First-principles data

- GaN (0001̄) face covered with adsorbed hydrogen, reaction Al(CH3)3(g) + H* → Al(CH3)2* + CH4(g) (exchange with a surface group; the molecule's C atom bonds to the surface group's H atom, and the rest of the molecule stays on the surface) at a surface N atom, H on three top atoms in four, 1.05 nm² cell: r2SCAN+rVV10 q_B(reacting N, TS) -1.61 e, q_B(reacting H, TS) 0.34 e, q_B(reacting Al, TS) 2.42 e, q_B(reacting C, TS) -0.51 e
- wurtzite Al0.75Sc0.25N with B on 8.33% of the cation sites, (0001) film at +3% biaxial strain, one quasi-random Al32Sc12B4N48 cell, lowest unconstrained path found for polarization reversal in 48 formula units: LDA (remark: not checked against measurements) ferroelectric switching barrier 26.9 meV per formula unit
- bare Si(100), with buckled dimers (p(2×2)), F atom (bonded to Si of the surface; F-surface Si 1.60 Å) of reacted NF3 (split into N (on Si) and 3 × F (on Si)), coverage 0.85 per nm²: r2SCAN on r2SCAN+rVV10 geometries (remark: other products may be lower) net Bader charge of the fluorine atom in the ground state -0.85 e, Bader charge of F with the core hole (hole charge included) -0.04 e, change in adsorbate Bader electron population from the ground state to the core-hole state (overestimates electron transfer) 0.20
- nickel silicide Ni₂Si (Pnma), nickel vacancy, site of multiplicity 4 and symmetry .m., lowest such form found: PBEsol + dilute-defect thermodynamics (remark: the same calculation in r2SCAN missed its lab check on diffusion in compounds) apparent activation energy of defect formation at 300 °C in the perfectly stoichiometric compound 0.90 eV, effective defect formation energy E_f,eff from the local Arrhenius slope of concentration at 300 °C, off-stoichiometric with 0.2 at.% excess Ni 1.20 eV, effective defect formation energy E_f,eff from the local Arrhenius slope of concentration at 300 °C, off-stoichiometric with 0.2 at.% excess Si 0.10 eV
- Si-terminated PtSi(011) slab (axes b < a < c) carrying adsorbed SiH₃I: rev-vdW-DF2 minimum adsorbate–surface I–Si distance 2.98 angstrom, longest silicon-hydrogen bond length in the adsorbate 1.49 angstrom, adsorbate Si–I bond length 2.52 angstrom
- the aqueous oxidation of the Si-C bond of Si(OSiH3)3-CH3 (a cluster model of a low-k organosilicate) by peracetic acid, 3 further explicit waters, etchant at 1 mol/L, multistep oxidation: r2SCAN-D4/SMD//B3LYP-D4 (remark: this method missed its lab check) Gibbs free energy of activation ΔG‡ at 25 °C for the greatest climb from the reactants or any previously reached minimum 107.8 kJ/mol, lg(k/s⁻¹) per bond from Eyring theory at 25 °C and c(etchant) = 1 mol/L -6.1
- bimolecular gas-phase exchange CuI + AlH₃ → CuH + AlH₂I: collision-limit rate theory on CCSD(T)//ωB97X-D3(BJ) (remark: not checked against measurements; no saddle was found, and the real rate may be far lower; the pair may be trapped as a complex) log10 rate constant (upper bound, cm3 molecule-1 s-1, 100 °C, high-P limit) -10.5, log10 rate constant (upper bound, cm3 molecule-1 s-1, 200 °C, high-P limit) -10.2, log10 rate constant (upper bound, cm3 molecule-1 s-1, 300 °C, high-P limit) -10.0, log10 rate constant (upper bound, cm3 molecule-1 s-1, 400 °C, high-P limit) -9.9
- an N vacancy in a stack of monoclinic HfO2(010) between TiN(001) electrodes with 3.7 more O per nm², 4.2 Å inside the electrode from interface 1, at a site bonded to 6 Ti, 9.4×10¹³ per cm²: r2SCAN (remark: one site in one model; includes a wider rearrangement of the stack; not checked against measurements) E_f(E_F,electrode) relative to molecular N₂ 2.71 eV
- gas-phase electron-impact dissociative ionization TaCl₅(CO) + e⁻ → Cl⁺ + TaCl₄(CO) + 2e⁻: PBE0-D3(BJ)//ωB97X-D3(BJ) (remark: not checked against measurements) reaction threshold energy from thermochemistry at 0 K 16.38 eV
- gas-phase dissociation InEt2Cl⁺ → InEt2⁺ + Cl: ωB97M-V//ωB97X-D3(BJ) (remark: not checked against measurements) 0 K dissociation energy 1.74 eV
- H-containing amorphous SiBCN (8 at.% H, simulated as Si₂₈B₂₄N₅₄C₈H₁₀), reaction B-N + NH3 → B-NH2 + H-N of one molecule with one B-N bond, at one 1.48 Å bond picked for a low transition state, with the attacked B bonded to 2 N and 1 C, and the leaving N to 2 B and 1 Si at angles of 102° and 112° to the bond, with the molecule beside it, before it reacts: r2SCAN+rVV10 (remark: the glass is a bond-switching model) Bader charge on the attacked B atom 2.19 e, atoms-in-molecules (AIM) net charge of the leaving nitrogen -2.26 e, Bader charge on the N atom of the molecule -1.36 e, Bader effective charge of the H atom that undergoes transfer 0.46 e
- Al4Ca (I4/mmm), Ca on Al's site, site of multiplicity 4 and symmetry 4mm: r2SCAN + dilute-defect thermodynamics (remark: not checked against measurements) apparent activation energy of defect formation at 300 °C in the perfectly stoichiometric compound 3.47 eV, effective defect formation energy E_f,eff from the local Arrhenius slope of concentration at 300 °C, off-stoichiometric with 0.2 at.% excess Al 4.44 eV, effective defect formation energy E_f,eff from the local Arrhenius slope of concentration at 300 °C, off-stoichiometric with 0.2 at.% excess Ca 0.63 eV
- nickel nitride Ni₃N (P6₃22), r2SCAN structure: PBEsol average Fermi velocity 2.59 ×10⁵ m/s
- polar o-Hf₀.₅Zr₀.₅O₂ with 6.25% of the cations replaced by La and 1.56% of the O sites left vacant as compensation, (001) film at -2% biaxial strain, one quasi-random Hf15Zr15La2O63 cell, uniform polarization reversal with oxygen crossing the cation planes, through Pbcm: HSE06 on r2SCAN+rVV10 geometries (remark: not checked against measurements) ferroelectric switching barrier 150.8 meV per formula unit
- gas-phase dissociative ionization e⁻ + PGMEA → CH3OCH2CHCH3⁺ (rearranged) + OAc + 2 e⁻, parent molecule: 1-methoxy-2-propyl acetate: PBE0-D3(BJ)//ωB97X-D3(BJ) reaction threshold energy from thermochemistry at 0 K 9.58 eV
- an N vacancy near the interface of Si4O5N2 on Si(001), 0.1 Å into the amorphous Si4O5N2 from interface 2, at a site bonded to 3 Si: HSE06 (remark: one site in one model; the defect moves or rebonds away from this site; includes a wider rearrangement of the stack; this method missed its lab check; includes rebonding) mass-weighted atomic displacement on charge capture or emission, ΔQ (+1/-1) 8.1 amu^½ Å
- bare amorphous InGaZnO4, C atom (bonded to 2 H and C, and to Ga of the surface) of intact adsorbed C2H4, coverage 0.86 per nm²: r2SCAN ΔSCF on r2SCAN+rVV10 geometries (remark: not checked against measurements; one small patch, and a learned potential made the glass; a bond of the surface opens) C 1s binding energy minus that of C bonded to 2 H and C in gaseous C₂H₄ -1.33 eV, initial-state contribution to the C 1s core-level shift relative to C bonded to 2 H and C in gas-phase C₂H₄ 0.54 eV, final-state contribution to the C 1s core-level shift relative to C bonded to 2 H and C in gas-phase C₂H₄ -1.87 eV
- gas-phase EI fragmentation TaF₃Cl₂ + e⁻ → [TaF₃Cl]⁺ + Cl + 2e⁻: CCSD(T)//ωB97X-D3(BJ) (remark: not checked against measurements) reaction threshold energy from thermochemistry at 0 K 11.64 eV
- AlCpCl2 adsorbed on Al/Co-terminated CoAl(110): optB88-vdW//rev-vdW-DF2 (remark: the same calculation in rev-vdW-DF2 missed its lab check) surface binding energy of the adsorbate, E_b (negative if bound) -3.00 eV, formation energy relative to Al(s), CH₄(g), HCl(g) and H₂(g) 0.42 eV
- gaseous SiMeCl2, name: dichloro(methyl)silicon: ωB97M-V//ωB97X-D3(BJ) Si(3p) character of the attached electron's orbital at the anion's equilibrium geometry 40 %, Si(3s) character of the attached electron's orbital at the anion's equilibrium geometry 26 %, Cl(3p) character of the attached electron's orbital at the anion's equilibrium geometry 18 %, C(2p) character of the attached electron's orbital at the anion's equilibrium geometry 7 %, root-mean-square radius of the excess electron's orbital at the optimized anion geometry 1.9 angstrom
- Al-Ta compound Al₃Ta (I4/mmm), aluminum vacancy, D022 structure: r2SCAN (remark: not checked against measurements) pressure derivative of the migration enthalpy, ∂H_m/∂p, for hops along c 3.2 Å^3, Vineyard prefactor of the jump rate, c-axis hop 8.2 THz, magnitude of the imaginary frequency at the saddle point along c 4.7 THz
- the second transition state in the aqueous cleavage of the Si-O bond of Si(OH)2-O in the ring Si(OH)2O(SiH2O)2 (a cluster model of strained SiO2) by H3PO4, 3 further explicit waters, etchant at 1 mol/L, associative path; at this point: H transfer: ωB97M-V/SMD//B3LYP-D4 Wiberg bond index (WBI) for the Si-O bond to the departing group 0.59, IAO-derived charge of the silicon center 1.88 e, IAO-derived partial atomic charge on the O being displaced -1.03 e
- monoclinic HfO₂ (P2₁/c), boron interstitial defect, net spin 1 μB at charge -2 and 0 μB at charge -3, in a metastable form at charge -3: HISS (remark: one charge is never the lowest (negative U); the host also self-traps holes; such values missed their lab check) emission linewidth at 0 K for hole capture by the -3 charge state 0.50 eV
- Me-amd* + H₂O₂* → HMe-amd* + OOH* on the Ir(111) surface, HMe-amd: N,N'-dimethylacetamidine, Me-amd: N,N'-dimethylacetamidinate: optB88-vdW//rev-vdW-DF2 (remark: the same calculation in rev-vdW-DF2 missed its lab check; the top lies below the separated reactants or products) transition-state energy relative to the separately adsorbed reactants 0.04 eV